Simulation summary

SrAg2Sn2 [C2/m] was studied in r²SCAN, where its Ag 4d electron count per atom (filled states) equals 9.8, its Ag 4d-band center vs. E_F (occupied states) equals -5.02 eV, its Sn 5s electron count per atom (filled states) equals 1.6, its Sn 5s-band center vs. E_F (occupied states) equals -7.45 eV, its Sn 5p electron count per atom (filled states) equals 3.4 and its Sn 5p-band center vs. E_F (occupied states) equals -2.41 eV.

PdPtAuAl [P4mm, #99] was studied in r²SCAN, where its Pd 4d electron count per atom (filled states) equals 9.4, its Pd 4d-band center vs. E_F (occupied states) equals -3.35 eV, its Pt 5d electron count per atom (filled states) equals 9.1, its Pt 5d-band center vs. E_F (occupied states) equals -3.72 eV, its Au 5d electron count per atom (filled states) equals 9.7 and its Au 5d-band center vs. E_F (occupied states) equals -4.07 eV.

YbPt3Ga2 [P6/mmm, #191] was studied in r²SCAN, where its Ga 4s electron count per atom (filled states) equals 1.1, its Ga 4s-band center vs. E_F (occupied states) equals -7.65 eV, its Ga 4p electron count per atom (filled states) equals 2.2 and its Ga 4p-band center vs. E_F (occupied states) equals -4.21 eV.

Rb2TlInF6 [Fm-3m, #225] was studied in r²SCAN, where its Rb 4p electron count per atom (filled states) equals 6.0, its band center ε_4p − E_VBM of occupied Rb states equals -9.79 eV, its Tl 6s electron count per atom (filled states) equals 1.8, its band center ε_6s − E_VBM of occupied Tl states equals -2.05 eV, its Tl 6p electron count per atom (filled states) equals 0.4 and its band center ε_6p − E_VBM of occupied Tl states equals -3.79 eV.

YCoAl4 [Cmcm, #63] was studied in r²SCAN, where its Y 4d electron count per atom (filled states) equals 2.3, its Y 4d-band center vs. E_F (occupied states) equals -2.39 eV, its Co 3d electron count per atom (filled states) equals 8.1, its Co 3d-band center vs. E_F (occupied states) equals -1.63 eV, its Al 3p electron count per atom (filled states) equals 2.1 and its Al 3p-band center vs. E_F (occupied states) equals -3.32 eV.

Sc3AuAl3Sn2 [P-62m, #189] was studied in r²SCAN, where its Sc 3d electron count per atom (filled states) equals 1.9, its Sc 3d-band center vs. E_F (occupied states) equals -2.03 eV, its Au 5d electron count per atom (filled states) equals 9.5, its Au 5d-band center vs. E_F (occupied states) equals -6.38 eV, its Al 3p electron count per atom (filled states) equals 2.4 and its Al 3p-band center vs. E_F (occupied states) equals -4.01 eV.

CoP3O9 [P2_12_12_1, #19] was studied in r²SCAN+U, where its Co 3d electron count per atom (filled states) equals 6.7, its band center ε_3d − E_VBM of occupied Co states equals -4.65 eV, its P 3p electron count per atom (filled states) equals 1.1, its band center ε_3p − E_VBM of occupied P states equals -5.73 eV, its O 2p electron count per atom (filled states) equals 5.0 and its band center ε_2p − E_VBM of occupied O states equals -2.93 eV.

Within r²SCAN+rVV10, GaBi2 [P6/mmm, #191] is found to have a Ga 4s electron count per atom (filled states) of 1.8, a Ga 4s-band center vs. E_F (occupied states) of -5.11 eV, a Ga 4p electron count per atom (filled states) of 1.5, a Bi 6s electron count per atom (filled states) of 1.9, a Bi 6s-band center vs. E_F (occupied states) of -10.89 eV and a Bi 6p electron count per atom (filled states) of 3.0.

BaNiAl6 [P4/mmm, #123] was studied in r²SCAN, where its Ba 5p electron count per atom (filled states) equals 5.9, its Ba 5p-band center vs. E_F (occupied states) equals -13.19 eV, its Ni 3d electron count per atom (filled states) equals 8.9, its Ni 3d-band center vs. E_F (occupied states) equals -2.06 eV, its Al 3p electron count per atom (filled states) equals 2.3 and its Al 3p-band center vs. E_F (occupied states) equals -2.96 eV.

Hf6FeTe2 [P-62m, #189] was studied in r²SCAN, where its Te 5p electron count per atom (filled states) equals 4.1 and its Te 5p-band center vs. E_F (occupied states) equals -5.50 eV.

Ca6PdGe2 [P-62m, #189] was studied in r²SCAN, where its Pd 4d electron count per atom (filled states) equals 9.7, its Pd 4d-band center vs. E_F (occupied states) equals -2.91 eV, its Ge 4s electron count per atom (filled states) equals 1.8, its Ge 4s-band center vs. E_F (occupied states) equals -7.63 eV, its Ge 4p electron count per atom (filled states) equals 4.3 and its Ge 4p-band center vs. E_F (occupied states) equals -1.28 eV.

La9In4 [I4/m] was studied in r²SCAN, where its In 5p electron count per atom (filled states) equals 2.1 and its In 5p-band center vs. E_F (occupied states) equals -1.31 eV.

Sc3Ni3Zn [Cmcm, #63] was studied in r²SCAN, where its Sc 3d electron count per atom (filled states) equals 1.9, its Sc 3d-band center vs. E_F (occupied states) equals -1.99 eV, its Ni 3d electron count per atom (filled states) equals 8.9, its Ni 3d-band center vs. E_F (occupied states) equals -2.21 eV, its Zn 3d electron count per atom (filled states) equals 9.9 and its Zn 3d-band center vs. E_F (occupied states) equals -7.35 eV.

Within r²SCAN+rVV10, Ba3Ag2Bi4 [C2/m, #12] is found to have a Ba 5p electron count per atom (filled states) of 6.0, a Ba 5p-band center vs. E_F (occupied states) of -14.10 eV, an Ag 4d electron count per atom (filled states) of 9.9, an Ag 4d-band center vs. E_F (occupied states) of -4.81 eV, a Bi 6s electron count per atom (filled states) of 1.8 and a Bi 6s-band center vs. E_F (occupied states) of -10.76 eV.

Au4InAl [C2/m, #12] was studied in r²SCAN, where its Al 3p electron count per atom (filled states) equals 2.3 and its Al 3p-band center vs. E_F (occupied states) equals -4.36 eV.

Within r²SCAN+rVV10, C17H14NOP [P-1] is found to have a C 2p electron count per atom (filled states) of 2.9, a band center ε_2p − E_VBM of occupied C states of -4.81 eV, a H 1s electron count per atom (filled states) of 0.7, a band center ε_1s − E_VBM of occupied H states of -5.99 eV, a P 3p electron count per atom (filled states) of 2.8 and a band center ε_3p − E_VBM of occupied P states of -2.87 eV.

Within r²SCAN, RbCaInF6 [Imma] is found to have a Rb 4p electron count per atom (filled states) of 6.0, a band center ε_4p − E_VBM of occupied Rb states of -7.68 eV, an In 5s electron count per atom (filled states) of 0.4, a band center ε_5s − E_VBM of occupied In states of -4.10 eV, an In 5p electron count per atom (filled states) of 0.5 and a band center ε_5p − E_VBM of occupied In states of -2.36 eV.

Within r²SCAN+U, RbCr2HfO8 [C2/m, #12] is found to have a Rb 4p electron count per atom (filled states) of 6.0, a Rb 4p-band center vs. E_F (occupied states) of -10.51 eV, a Cr 3d electron count per atom (filled states) of 3.9, a Cr 3d-band center vs. E_F (occupied states) of -5.76 eV, a Hf 5d electron count per atom (filled states) of 1.7 and a Hf 5d-band center vs. E_F (occupied states) of -5.50 eV.

Within r²SCAN, MnCoSn4 [I422, #97] is found to have a Sn 5p electron count per atom (filled states) of 2.6 and a Sn 5p-band center vs. E_F (occupied states) of -3.80 eV.

Tl2Te [C2/c, #15] was studied in r²SCAN+rVV10, where its Tl 6s electron count per atom (filled states) equals 1.8, its band center ε_6s − E_VBM of occupied Tl states equals -5.25 eV, its Tl 6p electron count per atom (filled states) equals 1.2, its Te 5s electron count per atom (filled states) equals 1.7, its band center ε_5s − E_VBM of occupied Te states equals -10.64 eV and its Te 5p electron count per atom (filled states) equals 4.3.

Zr10AuBi6 [P-31m, #162] was studied in r²SCAN, where its Bi 6p electron count per atom (filled states) equals 3.5 and its Bi 6p-band center vs. E_F (occupied states) equals -3.68 eV.

Within r²SCAN, Ba3Au4In7 [C2/m, #12] is found to have a Ba 5p electron count per atom (filled states) of 5.9, a Ba 5p-band center vs. E_F (occupied states) of -13.78 eV, an Au 5d electron count per atom (filled states) of 9.7, an Au 5d-band center vs. E_F (occupied states) of -4.73 eV, an In 5s electron count per atom (filled states) of 1.4 and an In 5s-band center vs. E_F (occupied states) of -5.29 eV.

Within r²SCAN, AgHg3SbO6 [R-3c, #167] is found to have an Ag 4d electron count per atom (filled states) of 9.9, a band center ε_4d − E_VBM of occupied Ag states of -1.75 eV, a Hg 5d electron count per atom (filled states) of 9.7, a band center ε_5d − E_VBM of occupied Hg states of -5.83 eV, a Sb 5s electron count per atom (filled states) of 0.7 and a band center ε_5s − E_VBM of occupied Sb states of -8.33 eV.

Ba2Au3SnSb4 [P-4m2, #115] was studied in r²SCAN+rVV10, where its Ba 5p electron count per atom (filled states) equals 6.0, its Ba 5p-band center vs. E_F (occupied states) equals -14.27 eV, its Au 5d electron count per atom (filled states) equals 9.7, its Au 5d-band center vs. E_F (occupied states) equals -4.91 eV, its Sn 5s electron count per atom (filled states) equals 1.6 and its Sn 5s-band center vs. E_F (occupied states) equals -7.43 eV.